Computed values

Compound & Symmetry & Case & Functional & Result \\
\hline
GeSb₂Se₂Te₂ & - & 2D form, +0.75% uniaxial strain along a shortest lattice vector & rVV10 & elastic strain energy 0.276 meV atom⁻¹; 2D uniaxial stress σ (positive in tension) 0.546 N/m \\
ZnSnF₆ & Pm & - & PBE0@PBE & theoretical smallest direct gap 4.789 eV \\
WPBr & P6̄m2 & - & PBE+D3(BJ) & enthalpy of formation 0.12 eV/atom \\
LaYAl₂O₆ & R32 & at 8 GPa & PBE & CBM effective mass 1.23 m_e \\